Formula & Symmetry & Method & Enthalpy of formation [eV atom⁻¹] \\
\hline
WNi3P4 & P-6m2 & r2SCAN+rVV10 & -0.30 \\
Zn3AlAs3 & C2/m & r2SCAN+rVV10 & -0.30 \\
Mn4Fe4F25 & P1 & r2SCAN+U & -2.59 \\
orthorhombic Ba3RuP3 & Pnma & DFT-r2SCAN & -0.99 \\
hexagonal YMg3AsP2 & P63mc & DFT-r2SCAN & -1.07 \\
trigonal Ba2GaO3 & P-31m & DFT-r2SCAN & -2.40 \\
trigonal InAlTe2 & P3m1 & optB86b-vdW & -0.26 \\
Ga2ZrO3 & P21/c & DFT-r2SCAN & -2.36 \\